DFT results

missing O atom near the SiO₂-on-4H-SiC interface on the polar faces (model 3), 2.3 Å into the amorphous SiO2 from interface 2, the C face, (000-1), of 4H-SiC against SiO2, at a site bonded to 2 Si; hybrid DFT (HSE06) (remark: one site in one model; this method missed its lab check); Fermi-contact term A_iso for Si-29, atom of highest spin density, q = +1: -892.6 MHz